Within ωB97M-V/SMD//B3LYP-D4, the first intermediate in the aqueous oxidation of the Si-Si bond of Si(OH)3-SiH(SiH3)2 (a cluster model of silicon) by H2O2 (3 further explicit waters, etchant at 1 mol/L, multistep oxidation; at this point: adduct) is found to have a Si-Si Wiberg bond order (bond to the leaving group) of 0.84, an intrinsic atomic orbital partial charge on the central silicon atom of 1.54 e and a net atomic charge of the leaving Si from IAO population analysis of -0.09 e. Within r2SCAN+rVV10, the band of the Si-O stretch of OH bonded to Si (mixed with the motion of the slab's own bonds; the 2nd highest in wavenumber of 3 such; 2 modes per cell) at the reacting site after the step O-H* + HfCl4 → O-HfCl3* + HCl on a-SiO₂ terminated by OH at an areal density of 4.1 nm⁻² (1.5 nm² cell) (remark: one small patch, and a learned potential made the glass; the product may have lower forms) is found to have a mean bond length ⟨r⟩ of the stretching bonds of 1.610 Å, a Cartesian spring constant between the bonded atoms along the internuclear axis of 29.7 eV/Å² and a proportion of the band due to the named motion of 77 %. An O atom (bonded to 1 In, 1 Ga and 2 Zn; 3.21 Å from the defect) at an O vacancy holding one H (charge -1; as H on metal; the missing O was bonded to 2 In and 2 Zn; nearest metals In at 1.7 Å, In at 2.0 Å, Zn at 2.3 Å, Zn at 2.9 Å and Ga at 3.6 Å) in amorphous indium gallium zinc oxide with an atomic ratio of In:Ga:Zn = 5:1:3 was studied in r2SCAN (remark: not checked against measurements; a learned potential made the glass; it may ionize in a larger cell; metals trap two of the electrons, and in HSE06 such forms are almost never as stable as charge +1; without the cell's charged background, about 0.2 eV higher per unit of positive charge; with the core hole its sign may differ), where its O 1s binding energy shift without final-state effects, relative to the O average in the defect-free film equals 0.05 eV and its initial-state contribution to the O 1s binding energy shift, referenced to the same atom with no defect present equals 0.27 eV. gaseous InMe(NiPr2) (name: (diisopropylamido)(methyl)indium) was studied in G0W0@ωB97X-D3(BJ)//ωB97X-D3(BJ) (remark: not checked against measurements), where its ionisation energy of occupied level 1, counted from the highest, degenerate levels grouped equals 6.9 eV, its ionisation energy of occupied level 2, counted from the highest, degenerate levels grouped equals 7.6 eV, its ionisation energy of occupied level 3, counted from the highest, degenerate levels grouped equals 9.4 eV, its ionisation energy of occupied level 4, counted from the highest, degenerate levels grouped equals 9.9 eV, its ionisation energy of occupied level 5, counted from the highest, degenerate levels grouped equals 11.4 eV and its ionisation energy of occupied level 6, counted from the highest, degenerate levels grouped equals 11.8 eV. The complex formed by a Si-on-C antisite and a vanadium atom occupying a Si lattice site in 4H-SiC (4H polytype, charge -1, spin 1, on the quasi-cubic site of C and the quasi-cubic site of Si, about C3v symmetry, nucleus: C with 4 Si at 1.87 to 1.89 Å, 3.99 Å from the atom with the most spin, mean of 6 alike) was studied in r2SCAN on HSE06 geometries (remark: in a test radical the isotropic part was over 25% off the all-electron value), where its isotropic HFCC for ¹³C equals 5.56 MHz and its b(¹³C) (where A∥ = a + 2b) equals 0.53 MHz. the aqueous-phase oxidation of In(OH)₂(H₂O)-AsH₂ (a model cluster for InAs) with Cl₂ at the In-As bond (3 further explicit waters, etchant at 1 mol/L, multistep oxidation) was studied in ωB97M-V/SMD//B3LYP-D4 (remark: this method missed its lab check; another path, with a much lower barrier, may be taken instead; rough, as its top isn't a saddle; the metal has fewer neighbors than in many solids, so may react far more easily than its film; the metal may hold too few waters; ωB97M-V's barriers on metals are below measured ones), where its Gibbs energy of activation at 25 °C taken as the largest increase from the reactants or any preceding minimum equals 5.9 kJ/mol and its log10 of the pseudo-first-order Eyring rate constant per bond in s⁻¹ at 25 °C and 1 mol/L etchant equals 11.8. Within r2SCAN+rVV10, initially bare Ir(100), after adsorbing 6.8 Cl per nm² (1.18 nm² cell) (remark: this method missed its lab check on level shifts) is found to have a work function of 5.48 eV and a work-function difference, modified minus unmodified surface of -0.26 eV. the MoO₂I adsorbate on a Mo/Si-terminated (110) slab of tetragonal MoSi₂ was studied in rev-vdW-DF2 (remark: this method missed its lab check), where its ΔE_ads (negative for stable adsorption) equals -4.93 eV and its formation energy ΔE_f with respect to solid molybdenum and gaseous HI, H₂O and H₂ equals -3.17 eV.